{"compound": "the gas-phase ion-pair formation e⁻ + Fe(CO)2(NO)2 → Fe(CO)(NO)2⁻ + CO⁺ + e⁻", "method": "ωB97M-V//ωB97X-D3(BJ)", "remark": "not checked against measurements; spin-contaminated", "thermochemical threshold at 0 K [eV]": 13.61}
{"compound": "the gas-phase dissociative ionization e⁻ + GeCl3(OSiH3) → GeCl2(OSiH3)⁺ + Cl + 2 e⁻", "method": "ωB97M-V//ωB97X-D3(BJ)", "remark": "not checked against measurements", "thermochemical threshold at 0 K [eV]": 11.97}
{"compound": "gas-phase dissociative ionization e⁻ + VCl3(OEt) → VCl2(OEt) + Cl⁺ + 2 e⁻", "method": "PBE0-D3(BJ)//ωB97X-D3(BJ)", "remark": "not checked against measurements", "thermochemical threshold at 0 K [eV]": 16.10}
{"compound": "dissociative electron ionisation of an isolated CH₃F molecule giving neutral CH₃, F⁺ and 2 outgoing electrons", "method": "B2GP-PLYP-D3(BJ)//ωB97X-D3(BJ)", "remark": "this method's mean absolute error is over its lab check's limit", "thermochemical threshold at 0 K [eV]": 21.98}